First-principles data

## BaLa2Co (P-3m1), (11-20) surface, 10.1 Å film
r2SCAN+rVV10 results
density of states N(E) averaged over approximately EF ± 0.2 eV: 1.264 states/eV per atom

## Ir5Mo4V (P4/mmm)
PBEsol results
density of states N(E) averaged over approximately EF ± 0.2 eV: 0.698 states/eV per atom

## Hf2N (Pnnm), (010) surface, 5.4 Å film
PBEsol results
density of states N(E) averaged over approximately EF ± 0.2 eV: 1.224 states/eV per atom

## (11-20) PtRu surface (P-6m2), film 5.5 angstroms in thickness
rMS-RPBEl results
density of states N(E) averaged over approximately EF ± 0.2 eV: 1.520 states/eV per atom

## Ga4BP4Sb (R3m)
GAM results
density of states N(E) averaged over approximately EF ± 0.2 eV: 0.080 states/eV per atom

## Ga3Ba (P6_3/mmc)
WC results
density of states N(E) averaged over approximately EF ± 0.2 eV: 0.593 states/eV per atom

## (101) CuFe4Hf5 surface (P4/mmm), film 9.1 angstroms in thickness
r2SCAN results
density of states N(E) averaged over approximately EF ± 0.2 eV: 0.582 states/eV per atom

## NbTa2C3 (P-3m1)
HSE06 results
density of states N(E) averaged over approximately EF ± 0.2 eV: 0.273 states/eV per atom

## (100) Au4SrBa surface (Immm), film 7.1 angstroms in thickness
PBEsol results
density of states N(E) averaged over approximately EF ± 0.2 eV: 0.280 states/eV per atom

## Ti4IrCu (P4/mmm), (110) surface, 8.5 Å film
HSE03 results
density of states N(E) averaged over approximately EF ± 0.2 eV: 0.641 states/eV per atom

## (11-20) IrTiGe surface (P-6m2), film 4.2 angstroms in thickness
PBEsol results
density of states N(E) averaged over approximately EF ± 0.2 eV: 1.084 states/eV per atom

## Sc5SiS4 (I4/m)
WC results
density of states N(E) averaged over approximately EF ± 0.2 eV: 0.440 states/eV per atom